{"formula": "tetragonal Sc₄As₂PSe", "sg": "P4/mmm", "xc": "PET-OMat-S (machine-learned potential)", "elastic constant C44 [GPa]": 41.24, "ν_H": 0.239, "longitudinal sound speed in the polycrystalline material [km/s]": 5.982, "aggregate shear-wave velocity V_S [km/s]": 3.505, "Debye temperature from elastic constants [K]": 425.4}
{"formula": "trigonal HfTaSe₄", "sg": "P3̄m1", "xc": "r2SCAN+D3(BJ)", "heat of formation [eV/atom]": -1.21}